Crystal  Space group  System  Functional  Remark  Result
BaCaTi2O6  P4/mmm  at 12 GPa  GGA-PBEsol  doubtful  orientationally averaged effective hole mass (harmonic average) 1.110 mₑ
CoNi₂Pt  R3m  -  EAM (force field)  -  elastic stiffness c44 57.23 GPa; Poisson's ratio (Hill) 0.348; polycrystalline P-wave velocity 4.489 km/s; vt (polycrystal) 2.169 km/s; θD from elastic constants 317.8 K
W4Se5Te3  P3m1  -2.4% biaxial strain in the (0001) plane  PET-OMAD-S+D3(BJ) (machine-learned potential)  -  E(ε) − E(0) 17.09 meV atom⁻¹; mean biaxial stress (tension positive) -5.740 GPa
Al₃NP₂  C222  -  MACE-MPA-0 (machine-learned potential)  -  mean atomic volume 16.6 Å³/atom
O₁₀SbTa₃  Pmm2  uniaxially strained by -1.2% along [001]  optB88-vdW  -  orientationally averaged effective hole mass (harmonic average) 1.905 mₑ
FeMn₂O₈P₂  P2₁/c  -  PBE+U  -  maximum local spin moment 4.650 μ_B
CoCs₂F₆Na  R-3m  +0.5% isotropic strain within the (0001) plane  GGA-PBEsol  -  mean atomic volume 16.9 Å³/atom
Al₃AsP₂  P3m1  -  PBEsol0  -  computed energy gap 2.69 eV